r2SCAN+rVV10 gives a substrate-free cubic CeO2 film (Fm-3m fluorite phase, (111) orientation, 5 cation layers) (with 1 × (2 N in place of 3 O) per side per cell, in-plane cell area 51 Å²) (remark: not checked against measurements) a bulk-referenced out-of-plane strain between cation planes 1 and 2 (labeled from the surface, two-face average) of -2.2 % and a bulk-referenced out-of-plane strain between cation planes 2 and 3 (labeled from the surface, two-face average) of 0.0 %.
DD-r2SCAN predicts that interstitial P in zinc-blende InP (space group F-43m) (net spin 0 μB at charge +3 and 1 μB at charge +2) (remark: one charge is never the lowest (negative U); one vibration describes it poorly; from an extrapolated curve; such barriers missed their lab check, and real ones can be far lower) has an electron capture barrier E_b (classical, CCD, initial charge state q = +3) of 0.36 eV.
PBEsol at r2SCAN's lattice predicts that the (Al_Si–V_N) defect complex in disilicon dinitride oxide (space group Cmc21) (q = 0, point group C1) has an aluminum–oxygen bond distance in the defect center of 1.686 Å.
r2SCAN+rVV10 predicts that a 2-atom Rh cluster on bare Si(100), with buckled dimers (p(2×2)) (lowest form found, including any reaction with the surface) (remark: an atom lies within the surface; the lowest form lies wholly beneath the top layer; it reacts with the surface, and a lower structure may well be missing) has a net Bader charge of the cluster of -1.55 e.
r2SCAN+rVV10 gives ZrO2:Be (Pca2₁, 3.12% cation-site substitution, 1.56% of O sites vacant for charge balance) (-2% biaxially strained (111) film, disorder represented by a single Zr31BeO63 SQS, concerted polarization flip along the tetragonal pathway) (remark: not checked against measurements) an energy barrier for polarization reversal of 23.0 meV per formula unit, an E_reversed − E_initial (dopants fixed in place) of -2.7 meV per formula unit, a P_s = ΔP/2 along the c axis of 53.1 μC/cm² and a projection of the spontaneous electric polarisation onto the film normal of 31.8 μC/cm².
RPBE//r2SCAN+rVV10 predicts that the reaction Ti(NMe2)2* + F* + Ga(NMe2)3(g) → Ti(NMe2)3* + GaF(NMe2)2(g) at a top Ti atom (originally bonded to 4 O and 2 F) on anatase TiO2(101) after fluorination to 10.3 F nm⁻² (periodic surface cell, 1.16 nm² in area) (remark: not checked against measurements; a state may be metastable) has a reaction energy ΔE for taking up the ligand of 0.50 eV.
RPBE//r2SCAN+rVV10 gives the etch step (*O)3Si(OH) + HF(g) + H2O(g) → (*O)3SiF + H2O(g) + H2O(g) (HF replacing OH, with H2O as the proton's relay) on amorphous SiO2 with 1.4 free OH per nm² (at the Si that starts bonded to O at 1.62, O at 1.63, O at 1.65 and O at 1.66 Å, whose 1.62 Å bond breaks, 1.45 nm² cell) (remark: r2SCAN+rVV10 missed its lab check on barriers; one patch of a glass that a learned potential made; one site of one small amorphous model; the surface is metastable, as it has a lower form) an E_a (from the adsorbed state) of 0.83 eV, an E_TS (relative to separated reactants) of 0.22 eV, a reverse barrier from the adsorbed products of 0.72 eV and an overall activation energy (maximum energy rise from any state to any later state, desorption included) of 0.83 eV.
detailed balance with unit sticking on r2SCAN+rVV10//rev-vdW-DF2 predicts that Rh(100) with adsorbed PF3 (remark: the same calculation in rev-vdW-DF2 missed its lab check on binding energies) has a log10(k_d/s⁻¹) for desorption at 200 °C of -7.2, a log10(k_d/s⁻¹) for desorption at 300 °C of -3.1 and a log10(k_d/s⁻¹) for desorption at 400 °C of -0.3.
rev-vdW-DF2 predicts that an ordered monolayer of the sulfonic acid C12H26O3S (R-SO3H → RSO3* + H*, R = dodecyl, H* on a surface anion) on bare tetragonal SrTiO3(001), SrO-ended (2.2 × 10¹⁴ molecules/cm², 2 per cell) (remark: this kind of calculation missed its lab check; such tilts were far too large) has an average tail tilt angle from the surface normal of 67.5 °.
CCSD(T)//ωB97X-D3(BJ) gives the gas-phase reaction SiF(CH3)3 + HF → SiF2(CH3)2 + CH4 (remark: the same calculation in ωB97M-V missed its lab check on activation energies) a singlet TS enthalpy relative to isolated reactants (T = 298 K) of 135.2 kJ mol⁻¹.
DFT-r2SCAN gives an O atom (bonded to 3 Ga and 1 Zn; 3.79 Å from the defect) at interstitial H (charge +1; as a hydroxyl; nearest metals Ga at 2.3 Å, Zn at 2.6 Å, Zn at 2.6 Å, Ga at 3.1 Å and Zn at 3.1 Å) in amorphous Ga-Zn-O with Ga:Zn = 2:1 (remark: such values missed their lab check; a learned potential made the glass; the sign means little, as η is near 1) an oxygen-17 quadrupolar coupling C_Q of 2.47 MHz and a quadrupolar asymmetry of 0.93.
RPBE + harmonic transition-state theory on rescaled r2SCAN geometries and vibrations gives one sulfur atom introduced into the amorphous Ta2N structure (averaged over cells, tunneling neglected) (remark: not checked against measurements; a most stable site has a host atom moved to another place, and a lower one may have been missed; an unconverged hop may be higher; mostly host atoms move at a saddle, so the prefactor is poor; for H in metallic glasses such barriers are mostly above the measured ones; a learned potential made the glass; may be off by several orders of magnitude) a log₁₀ D (D in m²/s) at 25 °C of -66.4, a log₁₀ D (D in m²/s) at 100 °C of -54.4 and a log₁₀ D (D in m²/s) at 400 °C of -33.2.